First-principles data

Calculations on BaSc2Se4 [P2/m] with r2SCAN yield a magnetic moment of 0.00 μB/atom. With PBEsol, we obtain for CuAl (110) [#198] a work function of 4.41 eV. With r2SCAN+rVV10, we obtain for ordered CuSe0.2S0.8 [#139] a density of 5.96 g/cm³, an energy above competing phases of 95 meV/atom, a cohesive energy of 3.74 eV/atom and a states at Fermi level of 0.52 per eV per atom. Calculations on VPdAu [#59] with r2SCAN yield a magnetic moment of 0.00 μB/atom.